Formula, Case, Theory, Outer atoms move out from slab middle (Sn) [Å]
ilmenite TiSnO₃(0001) surface, "Sn-terminated, with 3 O beneath", r²SCAN+rVV10, 0.01